Computed values

[r²SCAN] LaNb₆Sn₅ in R3̄m: CIE L* = 75, colour parameter a* = 2, b* = -1, C* = 2
[r²SCAN+rVV10] LaLi₂PuSe₄ in P2/m: Se 4p PDOS per atom integrated over occupied states = 4.7, occupied Se 4p band centre relative to the VBM = -2.39 eV
[r²SCAN] Ge₄Ir₃La₂Rh in P4̄m2: incompressibility = 157 GPa
[r²SCAN] Cl₆Li₂Pa in P4₂/mnm: energy separation to the next valence band of the same spin = 0.00 eV, energy separation between the spin-up and spin-down valence-band maxima = 2.64 eV
[r²SCAN] Al₈Au₃Ca₃ in C2/m: DOS at EF with SOC = 0.28 per eV per atom
[r²SCAN] Co₈Pt in I4/mmm: magnetization = 1.75 T, DOS spin polarization at EF = -62 %
[r²SCAN] AsMnNU in P4/nmm: mean Bader charge on uranium atoms = 2.14 e, mean Bader charge on manganese atoms = 0.69 e, mean Bader charge on arsenic atoms = -1.31 e, mean Bader charge on nitrogen atoms = -1.52 e
[HSE06] C₆H₈CuN₁₀O₂ in P2₁/c: calculated E_gap = 4.04 eV